| Formula | Symmetry | Functional | Remark | Polycrystalline shear wave velocity [km/s] | θD^el [K] |
|---|---|---|---|---|---|
| Li2CuSbS4 | I-4 | SevenNet-l3i5 (machine-learned potential) | - | 2.124 | 254.7 |
| CuIrSnS4 | Imma, No. 74 | PBEsol | - | 2.723 | 342.6 |
| Rb3Na2I5 | Immm, No. 71 | PBEsol | - | 1.277 | 124.0 |
| BeAl2Te3Se | P1, No. 1 | PBEsol | - | 2.315 | 256.2 |
| CdHg2TeSSe | P2_1, No. 4 | GAM | - | 1.425 | 148.5 |
| WMo | Cmme, No. 67 | PBEsol | - | 3.089 | 411.4 |
| ScTaO4 | Pnc2 | PBEsol | - | 3.275 | 483.0 |
| Sn2Pb3GeTe6 | P1, No. 1 | PBEsol | - | 1.865 | 194.8 |
| Si3Ge11 | R3m, No. 160 | PBEsol | - | 3.333 | 390.6 |
| RbCdSbBr3Cl3 | P1, No. 1 | PBEsol | - | 1.116 | 114.5 |
| MgYInSiO6 | R3, No. 146 | SevenNet-l3i5+D3(BJ) (machine-learned potential) | - | 3.717 | 564.4 |
| MgCdCu4O6 | Pmm2, No. 25 | MACE-MPA-0 (machine-learned potential) | - | 2.375 | 351.8 |
| LaInSe3 | P2_1/m, No. 11 | r²SCAN | - | 1.448 | 156.7 |
| La3YAl4S12 | Pm | PBEsol | - | 3.036 | 373.6 |
| Ba2SrAu3O6 | C2/m, No. 12 | SevenNet-0 (machine-learned potential) | - | 1.257 | 149.4 |
| Al5PAs3Sb | Imm2 | PBEsol | - | 3.230 | 373.7 |
| Ba2Bi2O2Te2S | C2/m | HSE12s | - | 1.780 | 193.3 |
| Fe2Pd5Pt | I4/mmm | EAM (force field) | - | 2.269 | 315.8 |
| HfTi2V6Mn3 | Immm, No. 71 | PET-OMat-S (machine-learned potential) | - | 2.873 | 400.1 |
| Sc6ZnHg2Al3 | Cmmm, No. 65 | PET-OMAD-S (machine-learned potential) | - | 2.486 | 307.4 |
| GaAl6Sb7 | R3m, No. 160 | PBEsol | - | 2.578 | 277.6 |
| Ca4CdCuO6 | C2/m | HSE06 | - | 3.271 | 458.7 |
| Cs6Br5Cl | P-62m, No. 189 | PBEsol | - | 1.190 | 111.1 |
| NaFeS2 | C2/m, No. 12 | PBEsol | not the ground state; doubtful | 2.196 | 277.2 |
| Sr2ThLi2Te5 | C2/m | PBEsol | - | 1.707 | 180.2 |
| Sc2MnFeAu8 | I4/mmm, No. 139 | PET-OMat-S (machine-learned potential) | - | 1.583 | 204.0 |
| RhCuAl2 | P4/mmm, No. 123 | HSE03 | - | 2.999 | 423.9 |
| Cs3KH4O4 | P1, No. 1 | r²SCAN | - | 1.635 | 208.5 |
| Cd3HgZn2Te3Se3 | Cm, No. 8 | Stillinger-Weber (force field) | - | 1.972 | 213.7 |
| CsRbIn2O2 | Cm, No. 8 | PBEsol | - | 1.635 | 183.3 |
| HfZr2N | Immm, No. 71 | PBEsol | - | 2.487 | 319.2 |
| Na2Au2Ba2Te3Se | P1 | PET-OMat-S (machine-learned potential) | - | 1.206 | 122.8 |